Calculated properties

1. tetragonal barium palladium silicide (BaPd4Si4) [I4/m, tetragonal]: r2SCAN meta-GGA stiffness matrix element C11 169 GPa, stiffness matrix element C12 99.0 GPa, stiffness matrix element C13 60.8 GPa, stiffness matrix element C33 264 GPa, stiffness matrix element C44 26.0 GPa, stiffness matrix element C66 55.2 GPa
2. tetragonal Bi2 Cl1 Ho1 O4 [P4/mmm, tetragonal]: r2SCAN meta-GGA stiffness matrix element C11 184 GPa, stiffness matrix element C12 99.1 GPa, stiffness matrix element C13 32.1 GPa, stiffness matrix element C33 91.5 GPa, stiffness matrix element C44 24.1 GPa, stiffness matrix element C66 94.2 GPa